Computed values

HSE06 (relaxed in HSE06) run on interstitial H in non-crystalline Ga-Zn oxide of metal ratio Ga:Zn = 1:1, model 2 (162 atoms/cell), Fermi level at EC, reservoir ½H₂ (remark: a learned potential made the glass; not checked against measurements; corrected for the glass's own relaxation) finished: formation energy at the most stable site in charge state +1 = -0.40 eV
HSE06 run on an O vacancy in amorphous In-Zn oxide (In:Zn = 1:2), 156-atom sample no. 6, Fermi level at the conduction band minimum, against ½O2 (remark: a learned potential made the glass; not checked against measurements) finished: formation energy at the most stable site in charge state +2 = 2.03 eV, formation energy at the most stable site in charge state 0 = 2.83 eV
r2SCAN run on H_i in a-InGaZnO₄ (quench rate 3 K/ps), model 7 (168 atoms/cell), Fermi level at EC, reservoir ½H₂ (remark: a learned potential made the glass; not checked against measurements) finished: formation energy at the most stable site in charge state +1 = -0.91 eV, lowest formation energy over sites at charge -1, considering only hydride configurations at -1 = 0.92 eV, energy of formation at the most favourable site as a hydroxyl group with two neighbouring trapped electrons (charge -1) = 0.30 eV
HSE06 run on interstitial hydrogen in amorphous indium gallium zinc oxide (In:Ga:Zn = 4:1:1), model 4 (174 atoms/cell), Fermi level at EC, reservoir ½H₂ (remark: a learned potential made the glass; not checked against measurements) finished: formation energy at the most stable site in charge state +1 = -1.57 eV, lowest formation energy over sites at charge -1, considering only hydride configurations at -1 = 0.74 eV
DD-PBE0 run on interstitial H in amorphous In-Ga oxide (In:Ga = 1:5), 180-atom sample no. 5, Fermi level at the conduction band minimum, against ½H2 (remark: a learned potential made the glass; not checked against measurements) finished: formation energy at the most stable site in charge state +1 = -0.09 eV, lowest formation energy over sites at charge -1, considering only hydride configurations at -1 = -0.15 eV
DD-PBE0 run on missing oxygen atom in amorphous In-Ga-Zn oxide with In, Ga and Zn in the atomic ratio 1:2:1, model 2 (171 atoms/cell), Fermi level at EC, reservoir ½O₂ (remark: a learned potential made the glass; not checked against measurements) finished: formation energy at the most stable site in charge state 0 = 2.60 eV
DD-PBE0 run on missing oxygen atom in amorphous In-Ga-Zn oxide with In, Ga and Zn in the atomic ratio 5:1:3, model 3 (168 atoms/cell), Fermi level at EC, reservoir ½O₂ (remark: a learned potential made the glass; not checked against measurements) finished: formation energy at the most stable site in charge state +2 = 2.04 eV, formation energy at the most stable site in charge state 0 = 2.68 eV
HSE06 run on missing oxygen atom in amorphous In-Ga-Zn oxide with In, Ga and Zn in the atomic ratio 1:1:4, sample average, EF set to the CBM, μ = ½E(O₂) (remark: a learned potential made the glass; not checked against measurements) finished: formation energy at the most stable site in charge state +2 = 2.22 eV, formation energy at the most stable site in charge state 0 = 2.51 eV
DD-PBE0 run on interstitial H in non-crystalline In-Ga oxide of metal ratio In:Ga = 2:1, model 1 (180 atoms/cell), Fermi level at EC, reservoir ½H₂ (remark: a learned potential made the glass; not checked against measurements) finished: formation energy at the most stable site in charge state +1 = -1.00 eV, lowest formation energy over sites at charge -1, considering only hydride configurations at -1 = 0.77 eV, energy of formation at the most favourable site as a hydroxyl group with two neighbouring trapped electrons (charge -1) = -0.10 eV
r2SCAN run on interstitial H in amorphous Ga-Zn oxide (Ga:Zn = 1:2), 156-atom sample no. 4, Fermi level at the conduction band minimum, against ½H2 (remark: a learned potential made the glass; not checked against measurements; the trap may ionise in a larger cell) finished: energy of formation at the most favourable site as a hydroxyl group with two neighbouring trapped electrons (charge -1) = 0.51 eV
HISS run on interstitial hydrogen in amorphous indium gallium zinc oxide (In:Ga:Zn = 1:3:2), model 1 (168 atoms/cell), Fermi level at EC, reservoir ½H₂ (remark: a learned potential made the glass; not checked against measurements) finished: formation energy at the most stable site in charge state +1 = -0.46 eV, lowest formation energy over sites at charge -1, considering only hydride configurations at -1 = -0.07 eV
r2SCAN run on O vacancy in amorphous Ga–Zn–O with a cation ratio Ga:Zn of 2:1, model 6 (168 atoms/cell), Fermi level at EC, reservoir ½O₂ (remark: a learned potential made the glass; not checked against measurements; corrected for the glass's own relaxation) finished: formation energy at the most stable site in charge state 0 = 2.73 eV
r2SCAN run on an O vacancy in amorphous In-Ga-Zn oxide (In:Ga:Zn = 1:3:6), 154-atom sample no. 1, Fermi level at the conduction band minimum, against ½O2 (remark: a learned potential made the glass; not checked against measurements) finished: formation energy at the most stable site in charge state +2 = 2.62 eV, formation energy at the most stable site in charge state 0 = 2.76 eV
r2SCAN run on interstitial hydrogen in amorphous indium gallium zinc oxide (In:Ga:Zn = 2:1:1), model 8 (171 atoms/cell), Fermi level at EC, reservoir ½H₂ (remark: a learned potential made the glass; not checked against measurements) finished: formation energy at the most stable site in charge state +1 = -1.58 eV, lowest formation energy over sites at charge -1, considering only hydride configurations at -1 = 0.98 eV
HISS run on hydrogen interstitial in a-In₂O₃, sample average, EF set to the CBM, μ = ½E(H₂) (remark: a learned potential made the glass; not checked against measurements) finished: formation energy at the most stable site in charge state +1 = -1.37 eV, lowest formation energy over sites at charge -1, considering only hydride configurations at -1 = 0.63 eV
HSE06 run on missing oxygen atom in amorphous In-Ga-Zn oxide with In, Ga and Zn in the atomic ratio 4:2:3, sample average, EF set to the CBM, μ = ½E(O₂) (remark: a learned potential made the glass; not checked against measurements) finished: formation energy at the most stable site in charge state +2 = 1.84 eV, formation energy at the most stable site in charge state 0 = 2.40 eV